DFT results

## low-density non-crystalline InGaZnO₄ (mass density 4.75 g/cm³), In atom (bonded to 5 O; 3.70 Å from the defect) at an O vacancy holding one H (charge -1; as H on metal; the missing O was bonded to 1 In, 1 Ga and 1 Zn; nearest metals In at 1.7 Å, Zn at 1.8 Å, Ga at 2.3 Å, In at 3.7 Å and In at 4.2 Å)
HSE06 on r²SCAN geometries results
remark: such values missed their lab check, which had only other elements; a learned potential made the glass; metals trap two of the electrons, and in HSE06 such forms are almost never as stable as charge +1; the sign means little, as η is near 1
¹¹⁵In nuclear quadrupole coupling constant (C_Q): -218 MHz